First-principles data

reaction Ru(acac)2(CO)2(g) + 6 AlH3(N(CH3)3)(g) → RuAl6(s) + 2 CH3CCC(CH3)O(g) + 6 N(CH3)3(g) + 2 CO(g) + 8 H2(g) + 2 H2O(g), acac: acetylacetonate
functional: optB88-vdW//rev-vdW-DF2
remark: this method missed its lab check, putting depositions too far uphill
electronic reaction energy: 5.17 eV
reaction free energy with each gas at 1 bar (200 °C): -3.96 eV
reaction free energy with each gas at 1 bar (300 °C): -5.75 eV
reaction free energy with each gas at 1 bar (400 °C): -7.54 eV

Ag (Fm-3m, No. 225), [100] tensile deformation with full transverse and shear relaxation
functional: r2SCAN
remark: past the first instability in r2SCAN
shortest Ag-Ag distance (among the unstrained crystal's neighbours, at the highest stress): 2.71 Å
longest Ag-Ag distance (among the unstrained crystal's neighbours, at the highest stress): 3.37 Å

zinc blende SiGe, Nb(Si) defect, an ordered alloy, charge 0, spin 1/2, about D2d symmetry, nucleus: Nb with 4 Ge at 2.54 Å, part of the defect and with the most spin
functional: DD-PBE0 on HSE06 geometries
remark: transition-metal guests' couplings missed their lab check; much of the isotropic part may be the PAW potential's error; the PAW potential put a test molecule's isotropic part far off; the orbital term is left out, and may be large
isotropic ⁹³Nb hyperfine coupling a: -12.9 MHz

diamond cubic Si (Fd-3m), Au on Si's site next to Ga on Si's site, net spin 1 μB at charge +1 and 2 μB at charge 0
functional: r2SCAN
remark: the spin is unsure; such barriers missed their lab check, and real ones can be far lower
Marcus capture barrier (hole capture at charge 0): 0.03 eV

a bilayer of WSiGeN4 (N-Ge-N-W-N-Si-N from the bottom) on WSiGeN4 (N-Si-N-W-N-Ge-N from the bottom) in AbBcBbA AbBcBbA stacking, sites lettered from the bottom, anions in capitals
functional: HSE06-D3(BJ) on r2SCAN+rVV10 geometries
remark: not checked against measurements; sensitive to the layer spacing, which this method didn't relax
energy relative to AbBcBbA BcCaCcB stacking: 97.95 meV per unit cell

amorphous InGaZnO4 surface with 6.9 OH groups per nm², band of the Ga-O stretch of O bonded to Ga and Mo (mixed with the Mo-O stretch of O bonded to Ga and Mo; one mode per cell) at the reacting site before the step O-H* + O-MoO2Cl* → (O)2MoO2* + HCl (earlier: MoO2Cl2 binds at O-H and loses Cl as HCl), cell area 1.2 nm²
functional: PBEsol
remark: one small patch, and a learned potential made the glass
mean length of the stretching bonds: 1.835 Å

F-43m phase of GaSb with S-for-Sb substitution at 6.25% of the Sb positions (doping level 1.1×10²¹ cm⁻³), periodically arranged neutral impurities, cell dimensions from r2SCAN+rVV10 for the undoped crystal, no spin-orbit interaction
functional: HSE06 on r2SCAN geometries
remark: not checked against measurements
number of free electrons per dopant: 1
computed band gap of the undoped host: 0.838 eV

Ir(111) with fcc-site O at one-quarter-monolayer coverage in a (2×2) arrangement, band of the antisymmetric Ru-C stretch of CH bonded to two C and Ru (mixed with the skeletal bend at C bonded to three C and Ru; skeletal bend at CH bonded to two C and Ru; the lower in wavenumber of 2 such; one mode per cell) at the reacting site after the step Ru(EtCp)2 → C14H17Ru* + H* (Ru(EtCp)2 dissociates at a C-H bond of an ethyl's CH3), cell area 1.0 nm²
functional: r2SCAN+rVV10
remark: not checked against measurements; the product may have lower forms
infrared intensity (per cell, field normal to the surface): 0.3 km/mol

entrance-channel complex of the gas-phase SiCl2(CH3)2 + Al(CH3)3 → SiCl(CH3)3 + Al(CH3)2Cl exchange reaction, spin-zero state
functional: ωB97X-D3(BJ)
Al-Cl distance (bond that the reaction forms): 2.61 Å
Al-Cl Mayer bond order (bond that the reaction forms): 0.27

amorphous HfO2 with a surface OH density of 6.7 nm⁻², W atom (in Cl5W; bonded to 5 Cl, and to O of the surface) of reacted WCl6 (split into Cl5W (on Hf and O) and Cl (on Hf)), θ = 0.84 nm⁻²
functional: HSE06 ΔSCF on r2SCAN+rVV10 geometries
remark: not checked against measurements; one small patch, and a learned potential made the glass; other products may be lower; less sure, as electrons probably drifted into a level that the hole pulls down; less sure for a transition metal in a compound
core-level W 4f7/2 binding-energy shift (relative to W bonded to 6 Cl in gaseous WCl6): -2.35 eV

CH3CH(CH3)OH* dissociation to CH3CH(CH2)OH* and H* on the Mo(110) surface with 2.3 preadsorbed EtCp ligands per nm², surface cell area 1.75 nm²
functional: harmonic transition-state theory on optB88-vdW//rev-vdW-DF2
remark: the same calculation in rev-vdW-DF2 missed its lab check on clean surfaces' barriers; may be too fast, as any rise to the separated fragments isn't counted
log10 of the forward rate constant in s⁻¹ (200 °C): 2.0
log10 of the forward rate constant in s⁻¹ (300 °C): 3.8
log10 of the forward rate constant in s⁻¹ (400 °C): 5.0
log10 of the reaction probability per collision from the gas (300 °C, if the layer doesn't block it): -7.4

regular Al–O bond near the interface between amorphous SiO2 and amorphous Al2O3 on top of it, 0.1 Å into the amorphous Al2O3 from interface 2, total charge 0, reaction: Al-O + H2 → Al-H + H-O
functional: r2SCAN+rVV10
remark: one path at one site in one model; the bonds that change differ from those named; not checked against measurements
energy of the initial state relative to the neutral site alone and H2 in the gas: 0.38 eV
energy of the final state relative to the neutral site alone and H2 in the gas: 1.28 eV

cleavage of Si-O in Si(CH2NH2)(OH)2-OSiH3 by H3PO4 in water, Si(CH2NH2)(OH)2-OSiH3 being a cluster model of either a low-k film or a silane monolayer, 3 extra explicit H2O, [etchant] = 1 M, associative pathway
functional: ωB97M-V/SMD//B3LYP-D4
remark: this method missed its lab check; the change with temperature is unreliable
Gibbs energy barrier at 80 °C (largest rise from the reactants or any minimum reached first): 50.9 kJ/mol
log10 of the Eyring rate per bond in s⁻¹ (80 °C, 1 mol/L of etchant): 5.3
Gibbs energy barrier at 160 °C (largest rise from the reactants or any minimum reached first): 52.6 kJ/mol
log10 of the Eyring rate per bond in s⁻¹ (160 °C, 1 mol/L of etchant): 6.6

Ta4N5 (I4/m, No. 87), F bound to the Ta vacancy, vacancy creation plus F insertion beside 2 Ta and 3 N, HF dissociating to supply F and give off H2, removed Ta at the pure element's chemical potential
functional: r2SCAN
remark: not checked against measurements
solution energy (without zero-point energy): 3.72 eV
solution energy (with zero-point energy): 3.68 eV

the transition state of the gas-phase oxidative addition Ru(PF3)4 + HCl → RuHCl(PF3)4, singlet path
functional: ωB97X-D3(BJ)
Cl-H distance (breaking bond): 1.41 Å
Cl-H Mayer bond order (breaking bond): 0.64
Ru-Cl distance (forming bond): 2.61 Å
Ru-Cl Mayer bond order (forming bond): 0.48
Ru-H distance (forming bond): 1.90 Å
Ru-H Mayer bond order (forming bond): 0.28

amorphous hydrogenated silicon carbonitride (a-SiCN:H) containing 21 at.% hydrogen (Si46N32C26H28 model), reaction Si-H + HCl → Si-Cl + H2 of one molecule with one Si-H bond, attack at Si bearing 1 H and 3 C, leaving H attached to 1 Si, at one 1.49 Å bond selected for a low-energy TS
functional: transition-state theory on r2SCAN+rVV10
remark: not checked against measurements; the glass is a bond-switching model; this glass's gap and easiest reactions may be those of defects; no tunnelling or back reaction
log10 of the rate constant in s⁻¹ (once the molecule is beside the bond, 400 °C): 5.5
log10 of the rate per bond in s⁻¹ (in equilibrium with the gas at 1 bar, 400 °C): 0.1
log10 of the rate constant in s⁻¹ (once the molecule is beside the bond, 900 °C): 8.6
log10 of the rate per bond in s⁻¹ (in equilibrium with the gas at 1 bar, 900 °C): 2.8